r2SCAN, of the electrons alone, at long wavelengths gives K2TeS2 (space group Imm2) a refractive index of 2.250 and a birefringence of 0.816.
r2SCAN, of the electrons alone, at long wavelengths gives Sr2ScAsS2 (space group I4/mmm) a refractive index of 3.094 and a birefringence of 0.840.
r2SCAN, of the electrons alone, at long wavelengths predicts that Li2ThN2 (space group P-3m1) has a refractive index of 2.491 and a birefringence of 0.362.
r2SCAN, of the electrons alone, at long wavelengths predicts that Li5Ta5W3O24 (space group R3) has a refractive index of 2.221 and a birefringence of 0.003.
r2SCAN, of the electrons alone, at long wavelengths predicts that Ca8Si19O40F12 (space group P1) has a refractive index of 1.512 and a birefringence of 0.010.
r2SCAN, of the electrons alone, at long wavelengths predicts that KAcO2 (space group P63/mmc) has a refractive index of 1.834 and a birefringence of 0.175.
r2SCAN, of the electrons alone, at long wavelengths gives tetragonal bismuth oxide iodide a refractive index of 2.618 and a birefringence of 0.464.
r2SCAN, of the electrons alone, at long wavelengths gives TlTaF6 (space group R-3) a refractive index of 1.589 and a birefringence of 0.029.
r2SCAN, of the electrons alone, at long wavelengths predicts that SrAc2O4 (space group I-42d) has a refractive index of 2.076 and a birefringence of 0.005.
r2SCAN, of the electrons alone, at long wavelengths gives OsTeS (space group P213) a refractive index of 3.910 and a birefringence of 0.000.
r2SCAN, of the electrons alone, at long wavelengths predicts that potassium triniobate (space group Cmcm) has a refractive index of 1.969 and a birefringence of 0.224.
r2SCAN, of the electrons alone, at long wavelengths predicts that orthorhombic lutetium molybdate has a refractive index of 1.705 and a birefringence of 0.025.
r2SCAN, of the electrons alone, at long wavelengths predicts that Pb2MgTeO6 (space group Fm-3m) has a refractive index of 2.260 and a birefringence of 0.000.
r2SCAN, of the electrons alone, at long wavelengths gives SrMg2As2 (space group I4/mmm) a refractive index of 2.923 and a birefringence of 0.186.
r2SCAN, of the electrons alone, at long wavelengths gives KCO2(NO3) (space group P1) a refractive index of 1.406 and a birefringence of 0.167.
r2SCAN, of the electrons alone, at long wavelengths predicts that barium perrhenate (space group P-3m1) has a refractive index of 1.646 and a birefringence of 0.042.
PBEsol, of the electrons alone, at long wavelengths predicts that PbBi2S4 (space group R-3m) has a refractive index of 3.821 and a birefringence of 0.733.
r2SCAN, of the electrons alone, at long wavelengths gives NaLi3(BF4)4 (space group P2/m) a refractive index of 1.339 and a birefringence of 0.001.
r2SCAN, of the electrons alone, at long wavelengths predicts that Zr2TiGeO8 (space group Cmm2) has a refractive index of 2.254 and a birefringence of 0.146.
r2SCAN, of the electrons alone, at long wavelengths predicts that Ge3SeS2 (space group Cmc21) has a refractive index of 3.017 and a birefringence of 0.299.
r2SCAN, of the electrons alone, at long wavelengths predicts that Na3Sm2(BO3)3 (space group Ama2) has a refractive index of 1.733 and a birefringence of 0.033.
r2SCAN, of the electrons alone, at long wavelengths predicts that LiNbTe2 (space group P63/mmc) has a refractive index of 3.891 and a birefringence of 1.282.
r2SCAN, of the electrons alone, at long wavelengths gives Rb4Nb3SbO12 (space group R-3m) a refractive index of 2.314 and a birefringence of 0.022.
r2SCAN, of the electrons alone, at long wavelengths gives Li2MgCl4 (space group Pc) a refractive index of 1.534 and a birefringence of 0.012.